[ωB97M-V//ωB97X-D3(BJ)] gas-phase dissociative electron attachment e⁻ + FeCpMe(CO) → FeCp(CO)⁻ + CH3 (remark: not checked against measurements; spin-contaminated): thermodynamic energy threshold E_thr at 0 K = 1.34 eV